DFT results

[DFT (PBEsol)] Nb-Au compound NbAu2 (P6/mmm, hexagonal), Ti_{Au}, 1 in 18: electronic DOS in a window of about ±0.4 eV centered on the Fermi energy = 0.573 states/eV per atom, spin polarization near the Fermi level = 2.78 %, maximum site-projected spin moment = 0.370 Bohr magnetons